Simulation summary

| compound | system | theory | remark | ETS(covered) − ETS(clean), both relative to the gas phase [eV] |
|---|---|---|---|---|
| the reaction Si2Cl6* → 2 SiCl3* on Ni-terminated δ-Ni2Si(100) (axes b < a < c) precovered with 3.8 Cl per nm² | 1.05 nm² cell | r²SCAN+rVV10//rev-vdW-DF2 | the same calculation in rev-vdW-DF2 missed its lab check on clean surfaces' barriers; the barrier may be too high, as the path starts above the reactants' lowest state; the surface itself rearranges; the layer rearranges into a higher form than its reference, and a lower one may exist; only an estimate, as no saddle converged; the clean surface's value is doubtful | -0.11 |